PET-OMat-S (machine-learned potential) gives Ba_Cs in CsRbZn2P2 (space group P-3m1) (1 in 4) an energy of substitution of -0.31 eV.
vdW-DF-cx predicts that Ga substituting for In in In2Al3Sb5 (space group Cm) (1 in 6) (remark: doubtful: it includes the strain energy of another functional's geometry) has an energy of substitution of -0.12 eV.
r2SCAN predicts that S substituting for O (site 4 of 6) in P2WO8 (space group P-1) (1 in 32) (remark: doubtful: it includes the strain energy of another functional's geometry) has an energy of substitution of 3.98 eV.
r2SCAN gives Pd_Rh in MnRhCoGe (space group F-43m) (1 in 8) an energy of substitution of 0.45 eV.